First-principles data

According to one-shot HSE06 on r²SCAN+rVV10 orbitals and geometries, a free-standing (111) slab of cubic (Fm-3m) ZrO2 with 5 cation layers (symmetry-restricted, without adsorbates) (remark: this method missed its lab check; keeps its phase only while its symmetry is held; the k-mesh can miss a band edge) has an ionisation energy I from bulk Ev (mean of top and bottom faces) of 7.88 eV.

According to r²SCAN+rVV10, an unsupported ultrathin film of alpha-phase Al2O3 (corundum, R-3c) consisting of 6 cation layers parallel to (11-20) (2 O replaced with 2 NH per face per 36 Å² surface unit cell, indices based on a 4.8 × 4.8 × 13.0 Å unit cell) (remark: not checked against measurements; sensitive to the arrangement of H; the k-mesh can miss a band edge) has a mean ionization potential (IP) of the top and bottom surfaces of 5.60 eV, an electron affinity averaged over both surfaces of 1.58 eV and a calculated bandgap energy (counting any surface states) of 4.0 eV.

According to HSE06 on r²SCAN+rVV10 geometries, a free-standing (201) slab of antipolar orthorhombic (Pbca) Hf0.5Zr0.5O2 with 3 cation layers (clean slab, Hf and Zr on alternating planes, indexed to a 10.0 × 5.2 × 5.1 Å bulk cell) (remark: not checked against measurements; the film left that phase as it relaxed, and what it became depends on the search; the k-mesh can miss a band edge) has an ionisation energy on the higher-vacuum-level side of 7.58 eV, an ionization potential (IP) at the face with the lower vacuum level of 7.55 eV, an electron affinity referenced to the higher of the slab's two vacuum levels of 2.23 eV, an EEA on the low-vacuum-level side of the slab of 2.20 eV and a calculated bandgap energy (counting any surface states) of 5.3 eV.

According to one-shot HSE06 on r²SCAN+rVV10 orbitals and geometries, a (001)-oriented freestanding β-Ga2O3 (C2/m) film 6 cation layers thick (orientation referred to a 12.2 Å × 3.0 Å × 5.8 Å cell, 2×1 periodic cell, after adsorption of 2 HCl per 37 Å² on each face) (remark: this method missed its lab check; sensitive to the arrangement of H; the k-mesh can miss a band edge) has an ionisation energy I from bulk Ev (mean of top and bottom faces) of 8.96 eV.

At the HSE06 on r²SCAN+rVV10 geometries level, a slab model of the orthorhombic Pca21 HfO2 (100) surface (free-standing, 6 cation layers) (c as the polar axis, 1 O removed from each side per 25 Å² cell, 2 F added for every O removed) (remark: not checked against measurements; the k-mesh can miss a band edge) shows a mean ionization potential (IP) of the top and bottom surfaces of 9.07 eV, an electron affinity averaged over both surfaces of 2.92 eV and a calculated bandgap energy (counting any surface states) of 6.2 eV.

At the one-shot HSE06 on r²SCAN+rVV10 orbitals and geometries level, a free-standing (100) film of 8 cation layers cut from rock salt (Fm-3m) MgO (2×2 cell, with 2 × (O replaced by 2 F) on each face per 35 Å² cell) (remark: this method missed its lab check; the k-mesh can miss a band edge) shows an ionisation energy I from bulk Ev (mean of top and bottom faces) of 7.29 eV.

According to one-shot HSE06 on r²SCAN+rVV10 orbitals and geometries, I41/amd TiO2 (anatase) as a freestanding (001) slab 6 cation layers thick (2×2 surface unit cell, area 57 Å², H2O adsorbed on both sides, 8 on each) (remark: this method missed its lab check; some molecules are loosely bound and turn easily; sensitive to the arrangement of H; the k-mesh can miss a band edge) has an ionisation energy I from bulk Ev (mean of top and bottom faces) of 7.12 eV.

According to one-shot HSE06 on r²SCAN+rVV10 orbitals and geometries, a vacuum-separated ZrO2 (101) slab containing 6 cation planes and constructed from the tetragonal structure (space group P42/nmc) (indexed on a 3.6 × 3.6 × 5.2 Å cell, bare, doped with 1 Si for Zr per 45 Å² cell, dopants in the middle layers) (remark: not checked against measurements; the k-mesh can miss a band edge) has an ionisation energy on the higher-vacuum-level side of 7.95 eV, an ionization potential (IP) at the face with the lower vacuum level of 7.86 eV, an electron affinity referenced to the higher of the slab's two vacuum levels of 2.42 eV, an EEA on the low-vacuum-level side of the slab of 2.33 eV and a calculated bandgap energy (counting any surface states) of 5.5 eV.

At the one-shot HSE06 on r²SCAN+rVV10 orbitals and geometries level, a free-standing (101) film of 6 cation layers cut from tetragonal (P42/nmc) ZrO2 (indexed on a 3.6 × 3.6 × 5.2 Å cell, bare, doped with 1 Sr for Zr and 1 O vacancy per 45 Å² cell, dopants in the outermost cation layer) (remark: not checked against measurements; the k-mesh can miss a band edge) shows an ionisation energy I for the face near the dopant sites of 7.00 eV, an ionization energy I of the face farther from the dopants of 7.79 eV, an EEA at the dopant-side face of 1.62 eV, a χ (surface far from the dopants) of 2.40 eV and a calculated bandgap energy (counting any surface states) of 5.4 eV.

According to r²SCAN+rVV10, a vacuum-separated HfO2 (101) slab containing 6 cation planes and constructed from the tetragonal structure (space group P42/nmc) (indexed on a 3.6 × 3.6 × 5.2 Å cell, bare, doped with 1 Ce for Hf per 45 Å² cell, dopants in the middle layers) (remark: not checked against measurements; the k-mesh can miss a band edge) has a mean ionization potential (IP) of the top and bottom surfaces of 7.14 eV, an electron affinity averaged over both surfaces of 5.18 eV and a calculated bandgap energy (counting any surface states) of 2.0 eV.

According to one-shot HSE06 on r²SCAN+rVV10 orbitals and geometries, an M-phase (P21/c) HfO2 (-111) film with 6 layers of metal ions and vacuum on both sides (bare, doped with 1 Al for Hf and 1 F for O per 44 Å² cell, dopants in the middle layers) (remark: not checked against measurements; the k-mesh can miss a band edge) has an ionisation energy on the higher-vacuum-level side of 7.63 eV, an ionization potential (IP) at the face with the lower vacuum level of 7.56 eV, an electron affinity referenced to the higher of the slab's two vacuum levels of 2.17 eV, an EEA on the low-vacuum-level side of the slab of 2.10 eV and a calculated bandgap energy (counting any surface states) of 5.5 eV.

At the r²SCAN+rVV10 level, free-standing SnO2 in the rutile structure (P42/mnm, (100) slab, thickness = 6 cation layers) (2×1 cell, with 1 × (O replaced by 2 F) on each face per 30 Å² cell) (remark: the same calculation in HSE06 missed its lab check; the k-mesh can miss a band edge) shows an ionisation energy I from bulk Ev (mean of top and bottom faces) of 9.10 eV.

According to r²SCAN+rVV10, a self-standing CeO2(110) film of 8 cationic layers derived from the bulk Fm-3m fluorite structure (double-sided H2O adsorption, 6 per side per 42 Å² cell) (remark: not checked against measurements; some molecules are loosely bound and turn easily; sensitive to the arrangement of H; the k-mesh can miss a band edge) has a mean ionization potential (IP) of the top and bottom surfaces of 7.06 eV, an electron affinity averaged over both surfaces of 4.84 eV and a calculated bandgap energy (counting any surface states) of 2.2 eV.